Computed values

When a nearest-neighbor Y_Ge–N_O pair in quartz-type GeO2 (in its lowest form at each charge) is calculated with HSE06 (remark: the pair may not be bound; not checked against measurements), the dE_f/dε_∥ ((001) biaxial strain, tension positive, charge state -2, E_F = E_VBM) is -5 meV/%, the strain sensitivity of the defect formation energy under [100] uniaxial tensile stress, signed minimum over orientations (q = -2, Fermi level at VBM) is -23 meV/% and the strain coefficient of the formation energy (tension positive) for uniaxial loading along [100] with free lateral relaxation, most positive over orientations, charge -2, Fermi level at E_V is 38 meV/%.